KNaMgH4 in I4mm by HSE06 → volume 14.2 Å³/atom
ThCCl in C2/m, monoclinic by r2SCAN+rVV10 → volume 21.7 Å³/atom